Calculated properties

aqueous conversion of [Ce(C5H7O2)2(H2O)4]⁺ (square antiprismatic, doublet, ligand bound by 4 carbonyl O) to [Ce(C5H7O2)2(H2O)5]⁺ (capped square antiprismatic, doublet, ligand bound by 4 carbonyl O), balanced by liquid water; ligand, in any protonation state: acetylacetonate
functional: LC-ωPBE-D3(BJ)/SMD//B3LYP-D4 with no outer waters
remark: not checked against measurements
standard Gibbs energy change at 25 °C: 11.8 kJ/mol

the reaction Rh(Cp)* → Rh(cyclo[CCHCHCHCH])* + H* on Al/Rh-terminated RhAl(110) precovered with 2.0 Al(CH3) per nm², 1.01 nm² cell
functional: r²SCAN+rVV10//rev-vdW-DF2
remark: the same calculation in rev-vdW-DF2 missed its lab check on clean surfaces' barriers
activation barrier from the adsorbed reactant: 1.13 eV
energy of the transition state less that on the clean surface, both relative to the gas: -1.29 eV